Simulation summary

compound  space group  theory  result
Zr4CoNi  I422  mBEEF  calculated VBM–CBM gap 0.0 eV
In3Zn3PtPd2Zr3  #44  r2SCAN  crystal density 9.490 g/cc; nearest-neighbor distance averaged over all atoms 2.811 Å; lattice parameter along the a axis 4.647 Å; cell parameter along the b axis 13.95 Å; lattice parameter c 6.596 Å; average distance from Pt to its 8 nearest neighbors 2.843 Å